low-density amorphous structure of InGaZnO4 at 5.24 grams per cubic centimetre, In atom (neighbours O at 2.04, 2.04, 2.05 and 2.10 Å; nearest metal Ga at 3.04 Å), quenched sample no. 8, free of defects / r2SCAN ΔSCF (remark: not checked against measurements; a learned potential made the glass) / core-level In 3d binding-energy shift (relative to its element's mean in the defect-free film): 0.01 eV